DFT results

Compound  Symmetry  Theory  Result
Se4SnV  #164  PBE+D3(BJ)  V/N 22.3 Å^3/atom
N2VW  #164  MACE-MPA-0 (machine-learned potential)  formation energy per atom -0.60 eV per atom